DFT results

Mg4In3N [P-3m1]; phonons alone in r2SCAN, at 300 K; r2SCAN electron mean free path at 300 K: 9.7 nm
ThYSb2 [R-3m, rhombohedral]; phonons alone in r2SCAN, at 300 K; r2SCAN electron mean free path at 300 K: 9.9 nm
PtAu [P4/mmm]; phonons alone in r2SCAN, at 300 K; r2SCAN electron mean free path at 300 K: 18.5 nm
Th2CH3 [P-3m1, trigonal]; phonons alone in r2SCAN, at 300 K; r2SCAN electron mean free path at 300 K: 2.8 nm
Pt2AcBaSb2 [P-3m1, trigonal]; phonons alone in r2SCAN, at 300 K; r2SCAN electron mean free path at 300 K: 12.3 nm
Th2SbP [R-3m, rhombohedral]; phonons alone in r2SCAN, at 300 K; r2SCAN electron mean free path at 300 K: 10.1 nm
Zn3Pt5Mg2 [Pmmm, orthorhombic]; phonons alone in r2SCAN, at 300 K; r2SCAN electron mean free path at 300 K: 36.1 nm
Ba2GeC3H2 [R-3m, rhombohedral]; phonons alone in r2SCAN, at 300 K; r2SCAN electron mean free path at 300 K: 14.3 nm
AlPt4MgSi [P4/mmm, tetragonal]; phonons alone in r2SCAN, at 300 K; r2SCAN electron mean free path at 300 K: 29.7 nm
CaRhHgH [P-6m2]; phonons alone in r2SCAN, at 300 K; r2SCAN electron mean free path at 300 K: 13.7 nm
InY3Br3 [Pm-3m, cubic]; phonons alone in r2SCAN, at 300 K; r2SCAN electron mean free path at 300 K: 11.5 nm
Al2YGe2 [P-3m1, trigonal]; phonons alone in r2SCAN, at 300 K; r2SCAN electron mean free path at 300 K: 9.8 nm
zirconium disilicide [Cmcm, orthorhombic]; phonons alone in r2SCAN, at 300 K; r2SCAN electron mean free path at 300 K: 15.0 nm
Sc2AsSe [P63/mmc, hexagonal]; phonons alone in r2SCAN, at 300 K; r2SCAN electron mean free path at 300 K: 6.7 nm
InPd3 [Pmmn, orthorhombic]; phonons alone in r2SCAN, at 300 K; r2SCAN electron mean free path at 300 K: 23.3 nm
Au2Lu [I4/mmm, tetragonal]; phonons alone in r2SCAN, at 300 K; r2SCAN electron mean free path at 300 K: 19.7 nm
AuZrHf [I4mm, tetragonal]; phonons alone in r2SCAN, at 300 K; r2SCAN electron mean free path at 300 K: 8.7 nm
InZnMg2 [P4/mmm, tetragonal]; phonons alone in r2SCAN, at 300 K; r2SCAN electron mean free path at 300 K: 13.4 nm
AlPdMgLi [P4/nmm, tetragonal]; phonons alone in r2SCAN, at 300 K; r2SCAN electron mean free path at 300 K: 15.7 nm
Pt5ZnP [P4/mmm]; phonons alone in r2SCAN, at 300 K; r2SCAN electron mean free path at 300 K: 9.7 nm
RhSr2H6 [Fm-3m, cubic]; phonons alone in r2SCAN, at 300 K; r2SCAN electron mean free path at 300 K: 22.2 nm
zirconium monophosphide [R3m, rhombohedral]; phonons alone in r2SCAN, at 300 K; r2SCAN electron mean free path at 300 K: 13.0 nm
Zr3SiN [Cmcm]; phonons alone in r2SCAN, at 300 K; r2SCAN electron mean free path at 300 K: 6.2 nm
AlInZnZr [P4/mmm, tetragonal]; phonons alone in r2SCAN, at 300 K; r2SCAN electron mean free path at 300 K: 22.9 nm
YPd2Be2 [I4/mmm]; phonons alone in r2SCAN, at 300 K; r2SCAN electron mean free path at 300 K: 8.6 nm
RhLi4H4 [I4/m, tetragonal]; phonons alone in r2SCAN, at 300 K; r2SCAN electron mean free path at 300 K: 14.1 nm
RbZn2Sb2 [I4/mmm]; phonons alone in r2SCAN, at 300 K; r2SCAN electron mean free path at 300 K: 8.0 nm
SnLi3 [Fm-3m, cubic]; phonons alone in r2SCAN, at 300 K; r2SCAN electron mean free path at 300 K: 9.3 nm
scandium monoselenide [P63/mmc, hexagonal]; phonons alone in r2SCAN, at 300 K; r2SCAN electron mean free path at 300 K: 5.1 nm
PtLi2H2 [Immm, orthorhombic]; phonons alone in r2SCAN, at 300 K; r2SCAN electron mean free path at 300 K: 55.5 nm
Al2PdLi [Fm-3m, cubic]; phonons alone in r2SCAN, at 300 K; r2SCAN electron mean free path at 300 K: 19.8 nm
ruthenium monoboride [P-6m2, hexagonal]; phonons alone in r2SCAN, at 300 K; r2SCAN electron mean free path at 300 K: 16.7 nm